DFT results

1. C22H16N2O14 (P-1): r²SCAN+rVV10 first-neighbor distance r(H–O) 0.99 Å, first-neighbor distance r(C–H) 1.08 Å, first-neighbor distance r(C–O) 1.22 Å, first-neighbor distance r(O–N) 1.30 Å, NN C–C separation 1.37 Å
2. Sc6GaTe3S2 (C2/m): r²SCAN PDOS(E_F) of scandium 3d orbitals per eV per atom of Sc 0.81, PDOS(E_F) of gallium 4s orbitals per eV per atom of Ga 0.006, PDOS(E_F) of gallium 4p orbitals per eV per atom of Ga 0.17, PDOS(E_F) of tellurium 5s orbitals per eV per atom of Te 0.005, PDOS(E_F) of tellurium 5p orbitals per eV per atom of Te 0.085, PDOS(E_F) of sulfur 3p orbitals per eV per atom of S 0.039
3. Sr2AgGe2Si (Fmmm): r²SCAN compression modulus 57 GPa
4. YbReO3 (Pnma): r²SCAN energy above the convex hull 207 meV atom⁻¹, cohesive energy 5.93 eV per atom, mass density 11.58 g/cm^3, ΔH_f (incl. SOC) -2.305 eV per atom
5. Sr2YGaCr2O7 (Ima2): r²SCAN+U shifted to the HSE06 gap threshold energy for direct absorption of 1 per micrometer 2.77 eV, computed absorption onset relative to the band gap 0.00 eV, threshold energy for direct absorption of 10 per micrometer 3.23 eV, optical absorption coefficient for vertical transitions at a wavelength of 589 nm 0.00 per μm, ideal PCE at 0.5 μm absorber thickness (direct transitions only) 7.4 %
6. Nb6MnRu5 (Immm): r²SCAN first-neighbor distance r(Nb–Mn) 2.67 Å, first-neighbor distance r(Nb–Ru) 2.70 Å
7. Mg4Ag5Au (C2/m): r²SCAN N(E_F) including spin-orbit coupling 0.27 per eV per atom
8. AgInCr4S8 thiospinel: r²SCAN average spin moment m_s per Cr site including the moments it induces 3 μB
9. LiCa2Pt4Si3 (P-4m2): r²SCAN mean Bader charge on lithium atoms 0.85 e, mean Bader charge on calcium atoms 1.44 e, mean Bader charge on platinum atoms -1.58 e, mean Bader charge on silicon atoms 0.86 e
10. C6H4N2S4 (P21/c): r²SCAN+rVV10 enthalpy of formation 0.21 eV per atom
11. TiCoPt (Cmcm): r²SCAN principal component of the electric field gradient at the titanium site -1.48 ×10²¹ V/m², EFG asymmetry parameter η at the Ti site 0.54, size of the Ti NMR quadrupolar coupling C_Q 8.84 MHz, highest pure quadrupole resonance frequency of titanium 1.84 MHz, principal component of the electric field gradient at the cobalt site 2.77 ×10²¹ V/m², EFG asymmetry parameter η at the Co site 0.46
12. KBaSiO3(OH) (P2_1): r²SCAN V/N 15.3 Å³ per atom